Simulation summary

(112)[1-10] symmetric tilt grain boundary in C11b MoSi2, uniaxial tension normal to the boundary at 0 K, in-plane lattice fixed, 42-site bicrystal, narrowest width 4.5 Å, boundary spacing 14 Å, 450 eV plane-wave cutoff, strain relative to the clean bicrystal's length by r2SCAN => distance between the Mo-Si neighbours that the load stretches most (at 0% strain) 2.75 Å, radius of the largest cavity at a strain of 0%, from its centre to the nearest nucleus 2.3 Å